Simulation summary

orthorhombic PdPt2Ni (space group Pmmm), uniaxial [010] strain of -1.2%; LDA (remark: doubtful); cell volume per atom: 13.5 A^3/atom
rhombohedral Hg5S4Se (space group R3m); Stillinger-Weber (force field); GH: 22.97 GPa; modulus of elasticity (Hill average): 61.64 GPa; elastic tensor component C11: 97.44 GPa; elastic tensor component C12: 51.05 GPa; elastic tensor component C13: 46.14 GPa; elastic tensor component C33: 101.7 GPa